Computed values

Within DD-PBE0 on HSE06 geometries, a defect pair of Si on the B site and the H interstitial (Si(B)–H(i)) in h-boron nitride (at the measured lattice, charge +1, spin 1/2, about Cs symmetry, nucleus: B with 3 N at 1.44 to 1.45 Å, 3.19 Å from the atom with the most spin, mean of 2 alike) (remark: this charge is never the stable one) is found to have an isotropic ¹¹B hyperfine coupling constant of -1.91 MHz, a dipolar hyperfine coupling T of ¹¹B (A∥ = a_iso + 2T) of 1.04 MHz, a ¹¹B nuclear quadrupole coupling eQV_zz/h of 3.72 MHz and a ∫(ρ↑ − ρ↓) dV over the atom's Voronoi cell of 0.005 electrons.